First-principles data

SnBrI, 2D sheet / r²SCAN (remark: doubtful) / CBM depth below vacuum 3.6 eV
CoCrCl₆, 2D sheet, uniaxial Δa/a_0 = +2%, with a the shortest lattice vector / DFT-LDA / CBM depth below vacuum 5.5 eV
MoSSe, 2D sheet / r²SCAN (remark: doubtful) / CBM depth below vacuum 4.6 eV
GaSe, 2D sheet, +2.4% in-plane biaxial strain / AM05 / CBM depth below vacuum 4.2 eV
MoSe2, sheet / HSE06@PBE / CBM depth below vacuum 3.5 eV
ZrPtS₂Se₂, 2D sheet, +3.2% in-plane biaxial strain / GGA-PBE (remark: doubtful) / CBM depth below vacuum 5.2 eV
AlBP₂, 2D sheet / DFT-LDA / CBM depth below vacuum 3.6 eV
MoS₂, 2D sheet / HSE / CBM depth below vacuum 4.3 eV
BiSbSe₂Te, 2D sheet, -2% in-plane biaxial strain / GGA-PBEsol / CBM depth below vacuum 4.5 eV
HfZrO4, sheet / GGA-PBE / CBM depth below vacuum 3.3 eV
WSTe, 2D sheet, +0.5% in-plane biaxial strain / GGA-PBEsol (remark: doubtful) / CBM depth below vacuum 3.1 eV
WMoS4, sheet, +2% uniaxial strain along a shortest lattice vector / revPBE / CBM depth below vacuum 4.0 eV
ordered Hf₀.₅Zr₀.₅S₂, 2D sheet, -1.5% in-plane biaxial strain / GGA-PBE / CBM depth below vacuum 5.3 eV
GaTe, sheet / SCAN / CBM depth below vacuum 3.8 eV
SnS2, sheet / PBEsol+D3(BJ) / CBM depth below vacuum 5.2 eV
ZrSe₂, 2D sheet / PBE0@PBE / CBM depth below vacuum 4.4 eV